Calculated properties

formula; system; theory; remark; activation energy for migration of the Cl–vacancy pair on Cu sites along [-101] [eV]; activation energy for migration of the Cl–vacancy pair on Cu sites along [1-21] [eV]; barrier to chlorine migration by an interstitial or interstitialcy mechanism along [-101] [eV]; barrier to chlorine migration by an interstitial or interstitialcy mechanism along [1-21] [eV]
Cl diffusion along the coincidence interface of Cu(111) with N-terminated wurtzite AlN(000-1); coincidence-site match of 13:9 surface cells, θ = 13.9°, AlN strain -2.2%, -2.2%; RPBE; "the same calculation in r2SCAN missed its lab check; an idealized interface; the cell's two interfaces act on each other across the thin layer"; 1.24; 1.24; 0.61; 0.61